{"compound": "orthorhombic LaCrZr2N4", "space_group": "Cmcm", "method": "r2SCAN meta-GGA", "ρλ figure of merit along the worst transport axis [×10⁻¹⁶ Ω m²]": 111}
{"compound": "NaSrPaO4", "space_group": "Imma", "method": "r2SCAN meta-GGA", "average volume per atom [Å³ per atom]": 18.5}
{"compound": "AcRuIrGe2", "space_group": "I-4m2", "method": "r2SCAN meta-GGA", "ε2^inter(3 eV)": 11, "ε2^inter(5 eV)": 9.3}
{"compound": "orthorhombic cadmium orthoborate", "space_group": "Pnnm", "method": "r2SCAN meta-GGA", "ΔE(VB1–VB2) [eV]": 0.52}
{"compound": "orthorhombic Cm3AsSe2", "space_group": "Immm", "method": "HSE06 hybrid DFT", "calculated band gap [eV]": 0.00}
{"compound": "tetragonal MnNiPtAl", "space_group": "I-4m2", "method": "r2SCAN meta-GGA", "bulk modulus K [GPa]": 175}
{"compound": "tetragonal MgTi2CoIr2Ga2", "space_group": "P-4m2", "method": "r2SCAN meta-GGA", "remark": "metallic, and in good metals electrons carry most of the heat", "ratio of bulk to shear moduli (K/G)": 2.41, "vl [km s⁻¹]": 5.20, "transverse sound velocity [km s⁻¹]": 2.69, "Debye velocity [km s⁻¹]": 3.01, "Debye temperature (ΘD) [K]": 369, "minimum lattice contribution to the thermal conductivity [W/mK]": 1.0}
{"compound": "orthorhombic Mo(O2)F5", "space_group": "Immm", "method": "r²SCAN+rVV10", "average volume per atom [Å³ per atom]": 15.1}
{"compound": "hexagonal Zr3MnAl3Si2", "space_group": "P-62m", "method": "r2SCAN meta-GGA", "stiffness matrix element C11 [GPa]": 210, "stiffness matrix element C12 [GPa]": 71.1, "stiffness matrix element C13 [GPa]": 94.0, "stiffness matrix element C33 [GPa]": 207, "stiffness matrix element C44 [GPa]": 105}
{"compound": "monoclinic CuAgAl", "space_group": "C2/m", "method": "r2SCAN meta-GGA", "PDOS(EF) of copper 3d orbitals per eV per atom of Cu": 0.073, "PDOS(EF) of silver 4d orbitals per eV per atom of Ag": 0.044, "PDOS(EF) of aluminum 3p orbitals per eV per atom of Al": 0.31}
{"compound": "tetragonal Ba4ZnTiTa2O12", "space_group": "P4/mmm", "method": "r2SCAN meta-GGA", "Bader volume averaged over Ba sites [Å3]": 21.0, "Bader volume averaged over Zn sites [Å3]": 8.6, "Bader volume averaged over Ti sites [Å3]": 7.1, "Bader volume averaged over Ta sites [Å3]": 8.9, "Bader volume averaged over O sites [Å3]": 12.6}
{"compound": "rhombohedral MnReF6", "space_group": "R-3", "method": "r²SCAN+U", "average electron effective mass [m_0]": 13.00}
{"compound": "tetragonal ordered MgIn0.5Al0.5", "space_group": "I4/mmm", "method": "r2SCAN meta-GGA", "asymmetry parameter of the electric field gradient at Al": 0.00, "absolute value of eQV_zz/h at the aluminum nucleus [MHz]": 3.41, "highest NQR transition frequency for Al [MHz]": 1.02}
{"compound": "hexagonal HfMn6Sn6", "space_group": "P6/mmm", "method": "r2SCAN meta-GGA", "unsigned on-site spin magnetic moment (Mn, w/ SOC) [Bohr magnetons]": 3.55}
{"compound": "cubic Ag7Ga", "space_group": "Fm-3m", "method": "r2SCAN meta-GGA", "unscreened intraband plasma energy [eV]": 7.13, "Q_LSP (−ε′/ε″) at 633 nm": 2.4, "solar absorptance αs (opaque) [%]": 15, "daylight transmission at 10 nm thickness [%]": 37, "average interband ε₂ between 800 and 2500 nm": 38}
{"compound": "La4COS2", "space_group": "P2/m", "method": "r2SCAN meta-GGA", "enthalpy of formation [eV per atom]": -2.04}